Li2CaZrF8 (space group I-4); HSE06; formation energy -3.7 eV per atom
KNiSnO$_4$ (space group C2/m, #12); r2SCAN; formation energy -1.6 eV per atom
SrSnS$_2$ (space group Pc, #7); vdW-DF-cx; formation energy -1.4 eV per atom
CsSbCl$_6$ (cesium hexachloroantimonate) (space group C2/c, #15); PBE; formation energy -1.1 eV per atom